First-principles data

According to HSE06 + spin-orbit coupling, the junction between ZnO and CdxZn1−xO (x = 0.25), (0001) orientation, at the in-plane lattice constant of Cd0.25Zn0.75O (remark: this method failed a lab check: barrier for holes) has a valence band offset E_v(ZnO) − E_v(Cd0.25Zn0.75O) of -0.0944 eV. According to a dielectric-dependent hybrid + spin-orbit coupling, the junction between β-(AlxGa1−x)2O3 (x = 0.125) and β-AlInxGa1−xO3 (x = 0.5), (010) orientation, at the in-plane lattice constant of β-AlIn0.5Ga0.5O3 (remark: this method failed a lab check: barrier for holes) has a valence band offset E_v(β-Al0.25Ga1.75O3) − E_v(β-AlIn0.5Ga0.5O3) of 0.134 eV.